First-principles data

compound & symmetry & case & theory & mean lattice thermal conductivity in grains of 20 nm at 300 K by the Boltzmann equation in r2SCAN, with one element's mass changed [W/(m K)] \\
\hline
BeSnP$_2$ & P$\bar{4}$m2 & temperature: 300, grain: 20, mass of: Be, mass: 65.4 & Boltzmann equation in r2SCAN, with Be's mass set to 65.4 & 5.46 \\